| Crystal | Space group | System | Method | Remark | Result |
|---|---|---|---|---|---|
| CaCu2Sb2O4Se2 | I4/mmm | - | r²SCAN+D3(BJ) | - | DOS within ~0.4 eV of E<sub>F</sub> 0.343 states/eV per atom |
| 4H(a)-tantalum diselenide | - | I<sub>Se</sub> center (site 1 of 4), 1/24 substitution | rVV10 | - | DOS within ~0.4 eV of E<sub>F</sub> 0.667 states/eV per atom |
| Ti<sub>3</sub>Ta<sub>4</sub>NbC<sub>4</sub> | P3m1 | W<sub>Nb</sub> center, 1/4 substitution | PBEsol | - | DOS within ~0.4 eV of E<sub>F</sub> 0.643 states/eV per atom |
| Ta6VRu | I4/mmm | Ag substituting for Ru, 1 in 4 | HSE06 | - | DOS within ~0.4 eV of E<sub>F</sub> 0.738 states/eV per atom |
| Hf<sub>2</sub>Ta<sub>2</sub>SSe<sub>7</sub> | #156 | point defect Nb<sub>Ta</sub> (next to 3 S and 3 Se), 1 in 6 | rVV10 | - | DOS within ~0.4 eV of E<sub>F</sub> 0.391 states/eV per atom |
| CaAg<sub>4</sub>Al<sub>6</sub> | P-6m2 | - | vdW-DF-C09 | - | DOS within ~0.4 eV of E<sub>F</sub> 0.301 states/eV per atom |
| YPt<sub>4</sub>GaAl<sub>2</sub> | R-3m | - | r²SCAN+rVV10 | - | DOS within ~0.4 eV of E<sub>F</sub> 0.213 states/eV per atom |
| CdSn2Te3 | I4/mmm | - | rev-vdW-DF2 | - | DOS within ~0.4 eV of E<sub>F</sub> 0.231 states/eV per atom |
| HfTi<sub>2</sub>N<sub>4</sub> | Cmcm | neutral V<sub>Ti</sub> center, 42-atom supercell | r2SCAN | - | DOS within ~0.4 eV of E<sub>F</sub> 0.225 states/eV per atom |
| Yb4As3 | I-43d | neutral Yb vacancy, 28-atom cell | HSE06 | - | DOS within ~0.4 eV of E<sub>F</sub> 0.531 states/eV per atom |
| Ni3Ti-type TiPt<sub>3</sub> | - | Na<sub>Pt</sub> center (site 1 of 2), 8.33% Na-doped | MS-PBEl | doubtful: the average over energy may be far from the value at the Fermi level itself, and can even change the other way | DOS within ~0.4 eV of E<sub>F</sub> 0.466 states/eV per atom |
| W2Si14GeC15 | Cm | - | HSE06 | - | DOS within ~0.4 eV of E<sub>F</sub> 0.090 states/eV per atom |
| Y<sub>3</sub>GeTe<sub>2</sub> | Immm | neutral V<sub>Y</sub> center (site 1 of 2), 30-atom supercell | HSE06 | - | DOS within ~0.4 eV of E<sub>F</sub> 0.183 states/eV per atom |
| Zr<sub>3</sub>VC<sub>2</sub> | P6<sub>3</sub>/mmc | - | PBEsol | not the ground state | DOS within ~0.4 eV of E<sub>F</sub> 0.734 states/eV per atom; spin polarization P close to the Fermi level 19.31 %; highest spin magnetic moment among all atomic sites 1.182 μ_B |
| Mg<sub>4</sub>La<sub>2</sub>IrRh | Amm2 | Ca<sub>Mg</sub> center (next to 2 Ir, 5 La, 4 Mg and 1 Rh), 1/12 substitution | optB88-vdW | - | DOS within ~0.4 eV of E<sub>F</sub> 0.654 states/eV per atom |
| Ca<sub>2</sub>MgAu<sub>4</sub>Ga<sub>3</sub> | P-4m2 | - | HSE06 | - | DOS within ~0.4 eV of E<sub>F</sub> 0.388 states/eV per atom |
| Nb4CoP | P4/mcc | B substituting for P, 1 in 4 | r2SCAN | - | DOS within ~0.4 eV of E<sub>F</sub> 0.824 states/eV per atom |
| TaW2B6 | R-3m | - | r2SCAN | - | DOS within ~0.4 eV of E<sub>F</sub> 0.306 states/eV per atom; formation energy referenced to the P6/mmm phases of TaB<sub>2</sub> and WB<sub>2</sub> -19.21 meV per atom |
| Ba<sub>3</sub>NbTi<sub>2</sub>O<sub>9</sub> | P-3m1 | - | MS1 | - | DOS within ~0.4 eV of E<sub>F</sub> 0.205 states/eV per atom |
| ScPd5Te | P4/mmm | Cl substituting for Te, 1 in 4 | PBEsol | - | DOS within ~0.4 eV of E<sub>F</sub> 0.383 states/eV per atom |
| Co<sub>3</sub>RhCu<sub>4</sub>Al<sub>8</sub> | Imm2 | - | r2SCAN | - | DOS within ~0.4 eV of E<sub>F</sub> 0.142 states/eV per atom; formation energy referenced to the Cmme phases of RhCuAl<sub>2</sub> and CoCuAl<sub>2</sub> 4.889 meV per atom |
| In4Bi3Sb | I4mm | - | OFR2 | - | DOS within ~0.4 eV of E<sub>F</sub> 0.334 states/eV per atom; formation energy referenced to the P4/nmm phases of InBi and InSb 1.264 meV per atom |
| Pd<sub>2</sub>In<sub>3</sub> | P-3m1 | Ni<sub>In</sub> center (6-fold site), 1/18 substitution | vdW-DF-cx | - | DOS within ~0.4 eV of E<sub>F</sub> 0.455 states/eV per atom |
| Li<sub>9</sub>SiGe<sub>2</sub> | Immm | - | LDA | - | DOS within ~0.4 eV of E<sub>F</sub> 0.316 states/eV per atom; formation energy referenced to the Fm-3m phases of Li<sub>3</sub>Ge and Li<sub>3</sub>Si 0.038 meV per atom |